Nb8Ru (space group Fmmm), (100) surface by r2SCAN+rVV10 -> E_vac − E_F 4.5 eV
tetragonal MnNi2In4 (112) (space group P4/mmm) by DFT-r2SCAN -> E_vac − E_F 4.4 eV
orthorhombic RuIr2 (101) (space group Immm) by DFT-r2SCAN -> E_vac − E_F 5.4 eV
monoclinic Sc3Zr2N4 (10-1) (space group C2/m) by DFT-r2SCAN -> E_vac − E_F 2.4 eV
Sc6Co5 (space group Immm), (001) surface by DFT-r2SCAN -> E_vac − E_F 3.3 eV
monoclinic LiSrCu (100) (space group C2/m) by DFT-r2SCAN -> E_vac − E_F 2.8 eV
WCoB (space group Pnma), (001) surface, no spin by DFT-r2SCAN -> E_vac − E_F 4.7 eV
tetragonal VCr8 (301) (space group I4/mmm) by DFT-r2SCAN -> E_vac − E_F 4.6 eV
Y3CBi (space group Cmcm), (131) surface by DFT-r2SCAN -> E_vac − E_F 3.1 eV
Li2BaMg10 (space group Fmmm), (021) surface by DFT-r2SCAN -> E_vac − E_F 3.5 eV
monoclinic Ho2Al2Ge3 (100) (space group C2/m) by DFT-r2SCAN -> E_vac − E_F 4.0 eV
tetragonal SrPdIn6 (001) (space group P4/mmm) by r2SCAN+rVV10 -> E_vac − E_F 3.4 eV
Hf4In5Al (space group P4/m), (211) surface by DFT-r2SCAN -> E_vac − E_F 4.2 eV
orthorhombic Ta3Ru4Cu (112) (space group Pmmm) by DFT-r2SCAN -> E_vac − E_F 4.8 eV
rhombohedral RhCu4 (0001) (space group R-3m) by DFT-r2SCAN -> E_vac − E_F 4.7 eV
HgIn2Te2 (space group P21/m), (012) surface by r2SCAN+rVV10 -> E_vac − E_F 4.5 eV